First-principles data

r2SCAN meta-GGA gives monoclinic Au₃AgSn₃ (Cm) (under biaxial strain of +1% in the (100) plane) a strain along the (100) plane normal of -1.321 %. r2SCAN meta-GGA gives tetragonal CaZn₃In (I4mm) (under biaxial strain of +1% in the (100) plane) a strain along the (100) plane normal of -1.101 %. r2SCAN+D3(BJ) predicts that triclinic C₈H₆N₂O₂Se₄ (P1̄) (under biaxial strain of +0.8% in the (100) plane) has a strain along the (100) plane normal of -0.611 %. r2SCAN meta-GGA gives monoclinic Na₆CdSn₂ (C2/m) (under biaxial strain of -3% in the (100) plane) a strain along the (100) plane normal of 1.669 %. r2SCAN meta-GGA gives monoclinic Ag₃P₁₁ (Cm) (under biaxial strain of -1% in the (100) plane) a strain along the (100) plane normal of 0.532 %. GGA-PBEsol predicts that monoclinic NpSi (P2₁/m) (under biaxial strain of +3% in the (100) plane) has a strain along the (100) plane normal of -1.967 %. r2SCAN meta-GGA predicts that Ag2In2GaSn3 (C222) (+2% biaxial strain in the (100) plane) (remark: doubtful: the k-mesh, or the interpolation on it, may be too coarse) has a strain along the (100) plane normal of -1.960 %.